{"compound": "Ca2PoBr2", "space_group": "R-3m", "method": "rev-vdW-DF2", "ρ_calc [g cm⁻³]": 4.48}
{"compound": "Ni2SnF6", "space_group": "P-31m", "method": "r2SCAN+rVV10", "E_f [eV per atom]": -2.27}
{"compound": "VOBr2", "space_group": "C2", "method": "r2SCAN+rVV10", "ρ_calc [g cm⁻³]": 4.45, "decomposition energy (negative if stable) [meV per atom]": -38, "cohesive energy of the solid [eV per atom]": 4.33}
{"compound": "Tl2VCl5", "space_group": "P4/mmm", "method": "r2SCAN+U", "E_f [eV per atom]": -1.35}
{"compound": "Ra2AuAs", "space_group": "Fm-3m", "method": "r²SCAN", "ρ_calc [g cm⁻³]": 8.74, "decomposition energy (negative if stable) [meV per atom]": 14, "cohesive energy of the solid [eV per atom]": 3.32}
{"compound": "lead manganite", "space_group": "P2/c", "method": "r2SCAN+rVV10", "remark": "the magnetic order is undecided", "net spin moment [μ_B/atom]": 0.59}
{"compound": "europium(II) chloride fluoride", "space_group": "P-62m", "method": "r²SCAN", "E_f [eV per atom]": -3.39}
{"compound": "RbFeCl3", "space_group": "P6_3/mmc", "method": "r²SCAN", "E_f [eV per atom]": -1.61}
{"compound": "SrSc2ThO6", "space_group": "P21/m", "method": "r²SCAN", "ρ_calc [g cm⁻³]": 6.34, "decomposition energy (negative if stable) [meV per atom]": 34, "cohesive energy of the solid [eV per atom]": 7.06}
{"compound": "R8 germanium", "method": "r²SCAN", "E_f [eV per atom]": 0.18}
{"compound": "Cs2TlBiBr6", "space_group": "P-3m1", "method": "r2SCAN+rVV10", "average volume per atom [Å³ per atom]": 41.6}
{"compound": "Bi2MgPtO6", "space_group": "P2_1/c", "method": "r²SCAN", "net spin moment [μ_B/atom]": 0.00}
{"compound": "CaNi5Ge3", "space_group": "Cmcm", "method": "r²SCAN", "E_f [eV per atom]": -0.43}
{"compound": "SrCuF4", "space_group": "I4/mcm", "method": "r2SCAN+rVV10", "ρ_calc [g cm⁻³]": 4.52, "decomposition energy (negative if stable) [meV per atom]": -10, "cohesive energy of the solid [eV per atom]": 4.69}
{"compound": "CaPb3Se4", "space_group": "Pm-3m", "system": "compare: mixture", "method": "LDA", "DFT-LDA atomic volume [Å³ per atom]": 26.90, "formation energy in the local density approximation [eV per atom]": -0.908}
{"compound": "RaPa2O6", "space_group": "P4/mmm", "method": "r²SCAN", "theoretical E_gap [eV]": 3.33}